Simulation summary

formation of cyclo[CCCHCHCH]* and H* from cyclo[CCHCHCHCH]* on the Rh(100) facet / harmonic transition-state theory on r2SCAN+rVV10//rev-vdW-DF2 (remark: the same calculation in rev-vdW-DF2 missed its lab check on barriers) / log10 of the forward rate constant in s⁻¹ (200 °C) 8.0 / log10 of the forward rate constant in s⁻¹ (300 °C) 9.0 / log10 of the forward rate constant in s⁻¹ (400 °C) 9.6 / log10 of the backward rate constant in s⁻¹ (300 °C, per site at unit coverages) 8.2
reaction AlCl* → Al* + Cl* on Al/Rh-terminated RhAl(110) precovered with 5.9 Cl per nm², 1.01 nm² of surface per periodic cell / harmonic transition-state theory on RPBE//rev-vdW-DF2 (remark: an adsorbed state may be short-lived; only an estimate, as no saddle converged) / log10 of the forward rate constant in s⁻¹ (200 °C) -6.4 / log10 of the forward rate constant in s⁻¹ (300 °C) -3.1 / log10 of the forward rate constant in s⁻¹ (400 °C) -0.8 / log10 of the backward rate constant in s⁻¹ (300 °C, per site at unit coverages) 13.0
the reaction CCO* → CO* + C* on Al/Ru-terminated RuAl(110) / harmonic transition-state theory on RPBE//rev-vdW-DF2 / log10 of the forward rate constant in s⁻¹ (200 °C) 9.3 / log10 of the forward rate constant in s⁻¹ (300 °C) 10.0 / log10 of the forward rate constant in s⁻¹ (400 °C) 10.4 / log10 of the backward rate constant in s⁻¹ (300 °C, per site at unit coverages) -0.5
the reaction AlCl3* → AlCl2* + Cl* on Al/Ni-terminated NiAl(110) precovered with 22.4 Ni per nm², 0.94 nm² cell / harmonic transition-state theory on optB88-vdW//rev-vdW-DF2 (remark: the same calculation in rev-vdW-DF2 missed its lab check on clean surfaces' barriers; the surface itself rearranges; the program warned about an electronic state; the layer rearranges into a higher form than its reference, and a lower one may exist; may be too fast, as any rise to the separated fragments isn't counted) / log10 of the forward rate constant in s⁻¹ (200 °C) 9.3 / log10 of the forward rate constant in s⁻¹ (300 °C) 9.9 / log10 of the forward rate constant in s⁻¹ (400 °C) 10.3
the reaction H2* → 2 H* on Ir(111) precovered with 7.8 CO per nm², 1.03 nm² cell / harmonic transition-state theory on r2SCAN+rVV10//rev-vdW-DF2 (remark: the same calculation in rev-vdW-DF2 missed its lab check on clean surfaces' barriers; DFT didn't follow the whole path) / log10 of the forward rate constant in s⁻¹ (200 °C) 10.5 / log10 of the forward rate constant in s⁻¹ (300 °C) 10.6 / log10 of the forward rate constant in s⁻¹ (400 °C) 10.7 / log10 of the backward rate constant in s⁻¹ (300 °C, per site at unit coverages) 5.4 / log10 of the reaction probability per collision from the gas (300 °C, if the layer doesn't block it) -1.6
surface reaction AlH3Br* + ZrBr3* → ZrHBr3* + AlH2Br* on Al-terminated D0_23-ZrAl3(110) / harmonic transition-state theory on r2SCAN+rVV10//rev-vdW-DF2 (remark: the same calculation in rev-vdW-DF2 missed its lab check on barriers) / log10 of the forward rate constant in s⁻¹ (200 °C, per site at unit coverages) 12.5 / log10 of the forward rate constant in s⁻¹ (300 °C, per site at unit coverages) 12.7 / log10 of the forward rate constant in s⁻¹ (400 °C, per site at unit coverages) 12.8 / log10 of the backward rate constant in s⁻¹ (300 °C, per site at unit coverages) 5.3
reaction Ru(chd)(CO)3* + O* → Ru(CO)3* + cyclo[CH(O)CH2CH2CHCHCH]* on Ru(10-11), chd: 1,3-cyclohexadiene / harmonic transition-state theory on r2SCAN+rVV10//rev-vdW-DF2 (remark: the same calculation in rev-vdW-DF2 missed its lab check on barriers; only an estimate, as no saddle converged) / log10 of the forward rate constant in s⁻¹ (200 °C, per site at unit coverages) -11.7 / log10 of the forward rate constant in s⁻¹ (300 °C, per site at unit coverages) -7.3 / log10 of the forward rate constant in s⁻¹ (400 °C, per site at unit coverages) -4.3
reaction MoCp2Cl2* → MoCp2Cl* + Cl* on Mo(110) precovered with 9.1 NH per nm², 1.75 nm² of surface per periodic cell / harmonic transition-state theory on rev-vdW-DF2 (remark: this method missed its lab check on clean surfaces' barriers; the layer rearranges into a higher form than its reference, and a lower one may exist; an adsorbed state may be short-lived; the layer has a lower arrangement that the search missed; may be too fast, as any rise to the separated fragments isn't counted) / log10 of the forward rate constant in s⁻¹ (200 °C) 12.0 / log10 of the forward rate constant in s⁻¹ (300 °C) 12.2 / log10 of the forward rate constant in s⁻¹ (400 °C) 12.3
fluorine transfer to the surface (TaF5* → TaF4* + F*) on Si-terminated TaSi2(10-12) with an initial Si adatom density of 11.8 nm⁻², 1.53 nm² of surface per periodic cell / harmonic transition-state theory on RPBE//rev-vdW-DF2 (remark: may be too fast, as any rise to the separated fragments isn't counted) / log10 of the forward rate constant in s⁻¹ (200 °C) 8.7 / log10 of the forward rate constant in s⁻¹ (300 °C) 9.2 / log10 of the forward rate constant in s⁻¹ (400 °C) 9.6 / log10 of the reaction probability per collision from the gas (300 °C) -5.3
reaction AlCpI* → Al(Cp)* + I* on Al/Cu-terminated θ-CuAl2(101) / harmonic transition-state theory on r2SCAN+rVV10//rev-vdW-DF2 (remark: the same calculation in rev-vdW-DF2 missed its lab check on barriers) / log10 of the forward rate constant in s⁻¹ (200 °C) 10.2 / log10 of the forward rate constant in s⁻¹ (300 °C) 10.6 / log10 of the forward rate constant in s⁻¹ (400 °C) 10.9 / log10 of the backward rate constant in s⁻¹ (300 °C, per site at unit coverages) 7.2
reaction Co(CO)4* → Co(CO)3* + CO* on Si-terminated CoSi2(111) precovered with 3.6 CO per nm², 1.12 nm² of surface per periodic cell / harmonic transition-state theory on r2SCAN+rVV10//rev-vdW-DF2 (remark: the same calculation in rev-vdW-DF2 missed its lab check on clean surfaces' barriers; the barrier may be far too high, as the top wasn't joined to the reactant; no saddle, as the path falls straight to the products; may be too fast, as any rise to the separated fragments isn't counted) / log10 of the forward rate constant in s⁻¹ (200 °C) 7.2 / log10 of the forward rate constant in s⁻¹ (300 °C) 8.3 / log10 of the forward rate constant in s⁻¹ (400 °C) 9.0
SiH2I2* → SiHI2* + H* on Si-terminated C54-TiSi2(111) with preadsorbed N(CH3)2 at 3.7 nm⁻², 1.36 nm² of surface per periodic cell / harmonic transition-state theory on r2SCAN+rVV10//rev-vdW-DF2 (remark: the same calculation in rev-vdW-DF2 missed its lab check on clean surfaces' barriers; it may split as it lands) / log10 of the forward rate constant in s⁻¹ (200 °C) 2.5 / log10 of the forward rate constant in s⁻¹ (300 °C) 4.4 / log10 of the forward rate constant in s⁻¹ (400 °C) 5.8